Crystal & Case & Functional & Remark & Base-10 logarithm of the limiting high-pressure rate constant k$_{∞}$ in cm³ molecule⁻¹ s⁻¹ at 100 °C & Base-10 logarithm of the limiting high-pressure rate constant k$_{∞}$ in cm³ molecule⁻¹ s⁻¹ at 200 °C & Base-10 logarithm of the limiting high-pressure rate constant k$_{∞}$ in cm³ molecule⁻¹ s⁻¹ at 300 °C & Base-10 logarithm of the limiting high-pressure rate constant k$_{∞}$ in cm³ molecule⁻¹ s⁻¹ at 400 °C \\
\hline
reaction of Zr(OH)$_{3}$Cl with H$_{2}$O to form Zr(OH)$_{4}$ and HCl in the gas phase & - & transition-state theory with Eckart tunneling on PBE0-D3(BJ)//ωB97X-D3(BJ) & the same calculation in ωB97M-V missed its lab check on rates & -16.3 & -15.6 & -15.2 & -14.8 \\
the gas-phase reaction CH3CH2SH + SiCl(OSiH3)3 → HCl + Si(OSiH3)3(SCH2CH3) & second reactant: a molecular model of a chloride; surface modeled: silica & transition-state theory with Eckart tunneling on PW6B95-D3(BJ)//ωB97X-D3(BJ) & not checked against measurements & -30.8 & -27.8 & -25.8 & -24.3 \\